Calculated properties

amorphous gallium-zinc oxide (1:5 Ga:Zn), O atom (bonded to 1 Ga and 2 Zn; 2.72 Å from the defect) at an O vacancy holding one H (charge -1; as H on metal; the missing O was bonded to 4 Zn; nearest metals Zn at 1.7 Å, Zn at 2.1 Å, Zn at 2.2 Å, Zn at 2.7 Å and Ga at 3.1 Å)
functional: HSE06 on r2SCAN geometries
remark: such values missed their lab check; a learned potential made the glass; it may ionize in a larger cell; metals trap two of the electrons, and in HSE06 such forms are almost never as stable as charge +1
quadrupole coupling C_Q of ¹⁷O: 4.68 MHz

amorphous InGaZnO4 (cooled at 3 K/ps), O atom (bonded to 1 In, 1 Ga and 1 Zn; 3.57 Å from the defect) at interstitial H (charge +1; as a hydroxyl; nearest metals Zn at 2.3 Å, In at 2.7 Å, In at 2.7 Å, In at 2.8 Å and Zn at 3.0 Å)
functional: DFT (r2SCAN)
remark: such values missed their lab check; a learned potential made the glass
quadrupole coupling C_Q of ¹⁷O: 4.57 MHz
field-gradient asymmetry η: 0.44

amorphous mixed oxide of indium, gallium and zinc in the atomic proportions 1:1:2, O atom (bonded to 1 In and 3 Zn; 3.62 Å from the defect) at an O vacancy (charge 0; the missing O was bonded to 1 In, 1 Ga and 2 Zn; nearest metals Zn at 1.6 Å, In at 1.9 Å, Zn at 2.3 Å, Ga at 2.5 Å and Zn at 3.2 Å)
functional: LAK on r2SCAN geometries
remark: such values missed their lab check; a learned potential made the glass; it may ionize in a larger cell; includes a lasting rearrangement of the glass
quadrupole coupling C_Q of ¹⁷O: -1.37 MHz

amorphous mixed oxide of indium, gallium and zinc in the atomic proportions 4:2:3, O atom (bonded to 1 In and 2 Zn; 3.91 Å from the defect) at an O vacancy holding one H (charge +1; as H on metal; the missing O was bonded to 2 In and 2 Zn; nearest metals In at 2.0 Å, Zn at 2.2 Å, In at 2.3 Å, Zn at 2.6 Å and In at 3.4 Å)
functional: DFT (r2SCAN)
remark: such values missed their lab check; a learned potential made the glass
quadrupole coupling C_Q of ¹⁷O: 4.90 MHz
field-gradient asymmetry η: 0.35

amorphous mixed oxide of indium, gallium and zinc in the atomic proportions 5:1:6, O atom (bonded to 1 In and 3 Zn at 1.97 to 2.19 Å), quenched sample no. 2, free of defects
functional: DFT (r2SCAN)
remark: such values missed their lab check; a learned potential made the glass
quadrupole coupling C_Q of ¹⁷O: 2.81 MHz
field-gradient asymmetry η: 0.71

amorphous mixed oxide of indium, gallium and zinc in the atomic proportions 5:1:3, O atom (bonded to 4 In at 2.13 to 2.28 Å), quenched sample no. 4, free of defects
functional: HSE06 on r2SCAN geometries
remark: such values missed their lab check; a learned potential made the glass
quadrupole coupling C_Q of ¹⁷O: -1.10 MHz

amorphous mixed oxide of indium, gallium and zinc in the atomic proportions 1:3:2, O atom (of a hydroxyl; neighbours Ga at 1.99 Å (which has 5 O), Ga at 2.02 Å (4 O), In at 2.43 Å (5 O); H at 0.971 Å; 0.97 Å from the defect) at an O vacancy holding two H (charge +2; as one H on metal and a hydroxyl; the missing O was bonded to 2 In, 1 Ga and 1 Zn; nearest metals Ga at 1.7 Å, In at 2.2 Å, Zn at 2.6 Å, In at 2.7 Å and Ga at 3.7 Å)
functional: LAK on r2SCAN geometries
remark: such values missed their lab check; a learned potential made the glass
quadrupole coupling C_Q of ¹⁷O: -6.61 MHz
field-gradient asymmetry η: 0.22

amorphous mixed oxide of indium, gallium and zinc in the atomic proportions 1:2:1, O atom (bonded to 2 In and 1 Ga at 1.86 to 2.13 Å) (the higher in coupling of 2 such), quenched sample no. 4, free of defects
functional: HSE06 on r2SCAN geometries
remark: such values missed their lab check; a learned potential made the glass
quadrupole coupling C_Q of ¹⁷O: 6.89 MHz

amorphous indium-gallium oxide (1:1 In:Ga), O atom (bonded to 2 In and 1 Ga; 3.50 Å from the defect) at interstitial H (charge -1; as H on metal; nearest metals In at 1.9 Å, In at 2.0 Å, Ga at 2.6 Å, In at 2.9 Å and Ga at 3.4 Å)
functional: DFT (r2SCAN)
remark: such values missed their lab check; a learned potential made the glass; usually not the lowest form at this charge; includes a lasting rearrangement of the glass
quadrupole coupling C_Q of ¹⁷O: 3.90 MHz
field-gradient asymmetry η: 0.17

amorphous mixed oxide of indium, gallium and zinc in the atomic proportions 3:1:2, O atom (bonded to 2 In and 1 Zn; to 3 In and 1 Zn without the defect; 2.50 Å from the defect) at an O vacancy holding one H (charge +1; as H on metal; the missing O was bonded to 3 In; nearest metals In at 2.1 Å, In at 2.2 Å, In at 2.6 Å, Zn at 3.3 Å and Zn at 3.5 Å)
functional: HSE06 on r2SCAN geometries
remark: such values missed their lab check; a learned potential made the glass
quadrupole coupling C_Q of ¹⁷O: 6.01 MHz

amorphous In-Ga-Zn oxide (In:Ga:Zn = 2:1:1), O atom (bonded to 2 Ga and 1 Zn; 3.44 Å from the defect) at interstitial H (charge +1; as a hydroxyl; nearest metals Zn at 2.3 Å, Zn at 2.3 Å, In at 2.6 Å, Ga at 2.8 Å and In at 3.0 Å)
functional: HSE06 on r2SCAN geometries
remark: such values missed their lab check; a learned potential made the glass
quadrupole coupling C_Q of ¹⁷O: 4.20 MHz

amorphous indium-zinc oxide (1:2 In:Zn), O atom (bonded to 4 Zn; 3.45 Å from the defect) at interstitial H (charge -1; as H on metal; nearest metals Zn at 1.7 Å, Zn at 1.8 Å, In at 2.1 Å, Zn at 3.1 Å and Zn at 3.7 Å)
functional: DFT (r2SCAN)
remark: such values missed their lab check; a learned potential made the glass; usually not the lowest form at this charge
quadrupole coupling C_Q of ¹⁷O: 2.65 MHz
field-gradient asymmetry η: 0.10

amorphous indium-zinc oxide (2:1 In:Zn), O atom (bonded to 2 In and 1 Zn at 1.97 to 2.21 Å), quenched sample no. 2, free of defects
functional: LAK on r2SCAN geometries
remark: such values missed their lab check; a learned potential made the glass
quadrupole coupling C_Q of ¹⁷O: 2.25 MHz

amorphous In-Ga-Zn oxide (In:Ga:Zn = 1:1:4), O atom (bonded to 1 In and 3 Zn; 3.53 Å from the defect) at interstitial H (charge -1; as H on metal; nearest metals Zn at 1.7 Å, In at 2.0 Å, Zn at 2.4 Å, Zn at 3.1 Å and Ga at 3.3 Å)
functional: DFT (r2SCAN)
remark: such values missed their lab check; a learned potential made the glass; usually not the lowest form at this charge
quadrupole coupling C_Q of ¹⁷O: 1.80 MHz
field-gradient asymmetry η: 0.71

amorphous indium-zinc oxide (1:1 In:Zn), O atom (bonded to 2 In and 1 Zn; 3.25 Å from the defect) at an O vacancy (charge 0; the missing O was bonded to 2 In and 1 Zn; nearest metals In at 1.7 Å, Zn at 2.0 Å, In at 2.2 Å, In at 3.1 Å and Zn at 3.8 Å)
functional: LAK on r2SCAN geometries
remark: such values missed their lab check; a learned potential made the glass
quadrupole coupling C_Q of ¹⁷O: 2.42 MHz

amorphous gallium-zinc oxide (5:1 Ga:Zn), O atom (bonded to 3 Ga and 1 Zn; to 3 Ga without the defect; 3.72 Å from the defect) at an O vacancy (charge +2; the missing O was bonded to 3 Ga; nearest metals Ga at 2.3 Å, Ga at 2.3 Å, Ga at 2.6 Å, Ga at 2.8 Å and Ga at 3.5 Å)
functional: LAK on r2SCAN geometries
remark: such values missed their lab check; a learned potential made the glass
quadrupole coupling C_Q of ¹⁷O: -3.04 MHz

amorphous mixed oxide of indium, gallium and zinc in the atomic proportions 1:3:6, O atom (bonded to 2 In and 1 Zn; 3.96 Å from the defect) at an O vacancy holding two H (charge +2; as one H on metal and a hydroxyl; the missing O was bonded to 1 In, 1 Ga and 1 Zn; nearest metals Ga at 2.1 Å, Zn at 2.5 Å, In at 2.7 Å, Zn at 3.3 Å and Ga at 3.5 Å)
functional: HSE06 on r2SCAN geometries
remark: such values missed their lab check; a learned potential made the glass
quadrupole coupling C_Q of ¹⁷O: 5.17 MHz

amorphous indium-gallium oxide (2:1 In:Ga), O atom (bonded to 4 In; 2.70 Å from the defect) at interstitial H (charge -1; as a hydroxyl; nearest metals In at 2.5 Å, Ga at 2.5 Å, In at 2.6 Å, In at 2.6 Å and In at 2.9 Å)
functional: HSE06 on r2SCAN geometries
remark: such values missed their lab check; a learned potential made the glass; it may ionize in a larger cell; metals trap two of the electrons, and in HSE06 such forms are almost never as stable as charge +1; includes a lasting rearrangement of the glass
quadrupole coupling C_Q of ¹⁷O: -2.42 MHz

amorphous In-Zn oxide (In:Zn = 1:5), O atom (bonded to 4 Zn; 3.41 Å from the defect) at an O vacancy holding two H (charge +2; as one H on metal and a hydroxyl; the missing O was bonded to 3 In; nearest metals In at 2.1 Å, In at 2.2 Å, In at 2.9 Å, Zn at 3.5 Å and In at 3.6 Å)
functional: HSE06 on r2SCAN geometries
remark: such values missed their lab check; a learned potential made the glass
quadrupole coupling C_Q of ¹⁷O: -1.32 MHz

amorphous In-Ga-Zn oxide (In:Ga:Zn = 4:1:1), O atom (bonded to 4 In; 3.01 Å from the defect) at an O vacancy (charge +2; the missing O was bonded to 3 In and 1 Zn; nearest metals In at 2.4 Å, In at 2.4 Å, In at 2.5 Å, Zn at 2.5 Å and Zn at 3.2 Å)
functional: HSE06 on r2SCAN geometries
remark: such values missed their lab check; a learned potential made the glass
quadrupole coupling C_Q of ¹⁷O: 0.82 MHz

amorphous mixed oxide of indium, gallium and zinc in the atomic proportions 3:1:1, O atom (bonded to 4 In; 2.79 Å from the defect) at interstitial H (charge -1; as H on metal; nearest metals Zn at 1.7 Å, In at 1.9 Å, Zn at 2.3 Å, In at 2.7 Å and In at 3.3 Å)
functional: DFT (r2SCAN)
remark: such values missed their lab check; a learned potential made the glass; usually not the lowest form at this charge; includes a lasting rearrangement of the glass
quadrupole coupling C_Q of ¹⁷O: 1.31 MHz
field-gradient asymmetry η: 0.63

amorphous mixed oxide of indium, gallium and zinc in the atomic proportions 2:2:1, O atom (bonded to 4 In; 2.64 Å from the defect) at interstitial H (charge +1; as a hydroxyl; nearest metals In at 2.3 Å, In at 2.6 Å, In at 2.7 Å, In at 2.7 Å and Ga at 3.0 Å)
functional: LAK on r2SCAN geometries
remark: such values missed their lab check; a learned potential made the glass; includes a lasting rearrangement of the glass
quadrupole coupling C_Q of ¹⁷O: -1.11 MHz

amorphous mixed oxide of indium, gallium and zinc in the atomic proportions 2:1:2, O atom (bonded to 2 In and 2 Zn; 3.02 Å from the defect) at an O vacancy holding one H (charge -1; as H on metal; the missing O was bonded to 1 In, 1 Ga and 1 Zn; nearest metals Ga at 1.8 Å, Zn at 2.0 Å, In at 2.5 Å, Zn at 3.0 Å and Zn at 3.3 Å)
functional: DFT (r2SCAN)
remark: such values missed their lab check; a learned potential made the glass; it may ionize in a larger cell; metals trap two of the electrons, and in HSE06 such forms are almost never as stable as charge +1; includes a lasting rearrangement of the glass
quadrupole coupling C_Q of ¹⁷O: 2.77 MHz
field-gradient asymmetry η: 0.38

Ga2O3 in the amorphous phase, O atom (neighbours Ga at 1.92 Å (which has 5 O), Ga at 1.94 Å (6 O), Ga at 1.96 Å (5 O); 3.09 Å from the defect) at an O vacancy holding one H (charge +1; as H on metal; the missing O was bonded to 3 Ga; nearest metals Ga at 1.7 Å, Ga at 1.8 Å, Ga at 2.4 Å, Ga at 3.0 Å and Ga at 3.1 Å)
functional: HSE06 on r2SCAN geometries
remark: such values missed their lab check; a learned potential made the glass; includes a lasting rearrangement of the glass
quadrupole coupling C_Q of ¹⁷O: -4.46 MHz
field-gradient asymmetry η: 0.83